Calculated properties

amorphous InGaZnO4 (cooled at 270 K/ps), O atom (neighbours Zn at 1.88 Å (which has 4 O), In at 2.15 Å (5 O), In at 2.21 Å (6 O), In at 2.49 Å (6 O)), defect-free, quenched sample 4 / HSE06 ΔSCF on r2SCAN geometries (remark: not checked against measurements; a learned potential made the glass) / core-electron binding energy shift ΔCEBE of O 1s from the O mean in the defect-free film: -0.42 eV